We ran SevenNet-0 (machine-learned potential) on corundum-type lutetium sulfide (uniaxial strain ∥ [11-20]: -2%) and found that its total energy per atom referenced to zero strain is 1.984 meV per atom and its uniaxial stress (+ tensile, − compressive) is -1.320 GPa.
We ran GFN1-xTB (tight binding) on trigonal ordered Si0.5Ge0.5 (#156) ((11-20) biaxial strain, ε = +1.5%) and found that its total energy per atom referenced to zero strain is 4.761 meV per atom and its mean in-plane stress σ_∥ (positive = tensile) is 2.149 GPa.
When hexagonal S2ScTl (#194) ((10-10) biaxial strain, ε = -2%) is calculated with PET-OMAD-S (machine-learned potential), the total energy per atom referenced to zero strain is 6.454 meV per atom and the mean in-plane stress σ_∥ (positive = tensile) is -2.367 GPa.
We ran PET-MAD-S 1.6 (machine-learned potential) on Hf3ZrC4 (Cmmm) (+3% uniaxial strain along [100]) and found that its total energy per atom referenced to zero strain is 13.16 meV per atom and its uniaxial stress (+ tensile, − compressive) is 11.00 GPa.